DFT results

ScAu2AgGa2 [P-3m1, no. 164], using the YAu2AgGa2 cell parameters | hybrid DFT (HSE06) | calculated band gap 0.00 eV
HfTi2NbN4 [P3m1, no. 156] | DFT-PBEsol | calculated band gap 0.00 eV
NbCo4Ag [F-43m, no. 216] | PBEsol+SOC | calculated band gap 0.00 eV
WPtCu [P4/nmm, no. 129] | HISS | calculated band gap 0.00 eV